Calculations on Rb4CuSi2O7 (P-1) with LDA yield a largest spin moment on one atom of 0.483 μB.